{"compound": "ordered Sc3Ga0.25Al0.75", "space_group": "#123", "system": "neutral vacancy on the Sc sublattice (site 3 of 5), simulation box of 32 atoms", "method": "r2SCAN meta-GGA", "mean outward shift of the defect site's first shell of neighbours [Å]": -0.089, "largest shift of a host atom [Å]": 0.154}